La2MnAlO6 (I4/mmm); r2SCAN meta-GGA; maximum atomic magnetic moment μ_max 3.18 Bohr magnetons; net magnetization 0.00 T; energy advantage of parallel spin alignment over the best alternative arrangement -3 meV per magnetic atom